Computed values

Compound  Symmetry  Theory  C_abs/V of a small sphere in water (400–700 nm) [μm²/μm³]  C_abs/V of a small sphere in water (700–1350 nm) [μm²/μm³]
La₆Rh₂IrN  #146  DFT-r2SCAN  14  6.6
Co₃Rh  #221  DFT-r2SCAN  12  4.0
Y2CuSi  Amm2  DFT-r2SCAN  21  6.8
Sr₂Rh₃PtGe₄  #115  DFT-r2SCAN  27  4.7
TiRh₅  #65  DFT-r2SCAN  7.3  2.4
Pd₂CuIn₃  #123  DFT-r2SCAN  22  3.9
LaAuAl₂  #63  DFT-r2SCAN  12  3.7
hexavanadium tridecaoxide (V₆O₁₃)  #12  r2SCAN+U  8.5  4.7
Sr₂RhIrSn₄  #38  DFT-r2SCAN  19  8.4
MgAu₃Sn  #59  DFT-r2SCAN  15  2.3
ScIr₄Zn₈  #139  DFT-r2SCAN  21  6.9
V₆CoAl  #200  DFT-r2SCAN  11  2.6
YbRu3B2  P6/mmm  DFT-r2SCAN  19  4.8
IrPt₃Si₄  #6  DFT-r2SCAN  8.6  6.1
Sr2PtAgAl4  Amm2  DFT-r2SCAN  23  7.0
Mg₂Zr₂Ag  #139  DFT-r2SCAN  13  3.9